formula; space group; method; volume per atom [Å3/atom]
MnFeB2; Amm2, #38; r²SCAN; 8.3